rev-vdW-DF2 predicts that the band of the wag of NH2 bonded to Hf and Si (the higher in wavenumber of 2 such; one mode per cell) at the reacting site after the step N-H* + Hf(OMe)4 → N-Hf(OMe)3* + MeOH on β-Si3N4(0001) with 6.0 NH2 and 6.0 NH per nm² (1.5 nm² cell) (remark: not checked against measurements; the product may have lower forms) has an IR intensity per cell with the field normal to the surface of 41 km/mol.

GGA-PBEsol gives the band of the bend of OH bonded to two Hf (mixed with the Hf-O stretch of OH bonded to two Hf; the 5th highest in wavenumber of 5 such; one mode per cell) at the reacting site after the step O-HfCl3* + H2O → O-HfCl2(OH)* + HCl (earlier: HfCl4 binds at O-H and loses Cl as HCl) on hydroxylated (-111) surface of monoclinic HfO2 with 2.3 terminal OH/nm² and 2.3 bridging OH/nm² (slab model with a cell area of 1.3 nm²) (remark: not checked against measurements; the product may have lower forms; rough, from few k-points) an I_IR per cell (in-plane, x + y) of 120 km/mol.

rev-vdW-DF2 gives the band of the O-H stretch of hydrogen-bonded OH bonded to Si (one mode per cell) at the reacting site after the step Mo(CO)6 → Mo(CO)5* + CO on (101)-oriented alpha-cristobalite SiO2 with 4.9 Q3 Si-OH surface sites per nm² (slab model with a cell area of 1.6 nm²) (remark: not checked against measurements; the product may have lower forms) an IR intensity per cell with the field normal to the surface of 180 km/mol.

GGA-PBEsol gives the band of the rock of CH3 bonded to C (the 2nd highest in wavenumber of 3 such; 3 modes per cell) at the reacting site after the step O-H* + Hf(NEtMe)4 → O-Hf(NEtMe)3* + HNEtMe on Ge(100)-2×1 saturated with one OH and one H per dimer (OH groups aligned on one side of the row) (slab model with a cell area of 1.3 nm²) (remark: not checked against measurements; the product may have lower forms) an IR intensity per cell with the field normal to the surface of 13 km/mol.

r2SCAN+rVV10 predicts that the band of the rock of CH3 bonded to C (mixed with the skeletal bend at N bonded to two C and Hf; skeletal bend at Hf bonded to three N and O; the 3rd highest in wavenumber of 3 such; one mode per cell) at the reacting site after the step O-H* + Hf(NEtMe)4 → O-Hf(NEtMe)3* + HNEtMe on Si(100)-2×1 saturated with one OH and one H per dimer (OH groups aligned on one side of the row) (slab model with a cell area of 1.2 nm²) (remark: not checked against measurements; this method's intensities are noisy on Si and Ge, and weak ones by twofold or more; the product may have lower forms) has an IR intensity per cell with the field normal to the surface of 0.6 km/mol.

rev-vdW-DF2 predicts that the band of the rock of CH3 bonded to Si (the higher in wavenumber of 2 such; 3 modes per cell) at the reacting site after the step O-H* + SiMe3(NMe2) → O-SiMe3* + HNMe2 on amorphous Al2O3 surface with 7.2 OH groups per nm² (slab model with a cell area of 1.1 nm²) (remark: not checked against measurements; one small patch, and a learned potential made the glass; the product may have lower forms) has an IR intensity per cell with the field normal to the surface of 61 km/mol.

rev-vdW-DF2 gives the band of the C-H stretch of CH bonded to three C (mixed with the motion of the slab's own bonds; 16 modes per cell) on diamond(111), with one H on each top C atom (0.9 nm² cell) (remark: not checked against measurements) an IR intensity per cell with the field normal to the surface of 210 km/mol.

rev-vdW-DF2 gives the band of the antisymmetric C-H stretch of CH3 bonded to N (the lower in wavenumber of 2 such; 9 modes per cell) at the reacting site after the step Si-H* + Hf(NMe2)4 → Si-Hf(NMe2)3* + HNMe2 on Si0.5Ge0.5(100)-(2×1), with one H on each dimer atom (1.2 nm² cell) (remark: not checked against measurements; one random arrangement of the alloy; the product may have lower forms) an IR intensity per cell with the field normal to the surface of 110 km/mol.

r2SCAN+rVV10 gives the band of the twist of NH2 bonded to N and Ru (mixed with the rock of NH2 bonded to N and Ru; one mode per cell) at the reacting site after the step N2H4 → NHNH2* + H* (N2H4 dissociates at a bond to H) on bare Ru(0001) (1.0 nm² cell) (remark: not checked against measurements; the product may have lower forms) an IR intensity per cell with the field normal to the surface of 0.0 km/mol.

rev-vdW-DF2 gives the band of the antisymmetric deformation of CH3 bonded to Al and Si (mixed with the antisymmetric deformation of CH3 bonded to Si; 2 modes per cell) at the reacting site after the step SiMe3(NMe2) → SiMe3* + NMe2* on bare AlN(10-10) (slab model with a cell area of 0.9 nm²) (remark: not checked against measurements; the product may have lower forms) an IR intensity per cell with the field normal to the surface of 2.4 km/mol.